{"compound": "the (11-20) surface of hexagonal (P-3m1) La2O3", "system": "bare, lowest termination found", "method": "r2SCAN+rVV10", "remark": "not checked against measurements", "surface energy [J/m²]": 1.31}